Calculated properties

Crystal, Symmetry, Method, Average QTAIM charge of Ca [e], Average QTAIM charge of Ni [e], Average QTAIM charge of Rh [e], Average QTAIM charge of Ge [e]
Ca₂Ge₄NiRh₃, P-4m2, r2SCAN meta-GGA, 1.43, -0.20, -0.90, 0.01